crystal; system; theory; result
transition state for the gas-phase silylation reaction RhCl₃ + SiHCl₃ → Rh(SiCl₃)Cl₂ + HCl; reaction path with spin multiplicity 1; ωB97X-D3(BJ); "r(H–Cl) for the bond being formed 1.84 Å; MBO of the forming H–Cl bond 0.25"
initial complex formed between Ta(CH₃)₃Cl₂ and CH₃SH in the gas phase before protolytic cleavage to Ta(CH₃S)(CH₃)₃Cl and HCl; spin singlet; ωB97X-D3(BJ); "H-Cl bond distance (bond that forms during the reaction) 3.41 Å; Mayer bond order for the hydrogen–chlorine bond established in the course of the reaction 0.00"
the reactant complex of the gas-phase protolysis MoO2Cl2 + CH3C(O)OH → MoO2(CH3C(O)O)Cl + HCl; singlet; ωB97X-D3(BJ); "H-Cl bond distance (bond that forms during the reaction) 2.16 Å; Mayer bond order for the hydrogen–chlorine bond established in the course of the reaction 0.12"
the transition state of the gas-phase silylation RhCl(PF3)2 + SiHCl3 → Rh(SiCl3)(PF3)2 + HCl; singlet path, step 2 of 2; ωB97X-D3(BJ); "H-Cl bond distance (bond that forms during the reaction) 1.61 Å; Mayer bond order for the hydrogen–chlorine bond established in the course of the reaction 0.43"